Calculated properties

| Crystal | Space group | System | Theory | Average nearest-neighbour interatomic distance [Å] | Average Co-site bond length (4 nearest neighbors) [Å] |
|---|---|---|---|---|---|
| YCo2B2 | Fddd | on the lattice of YIr2B2 | r2SCAN | 2.274 | 2.099 |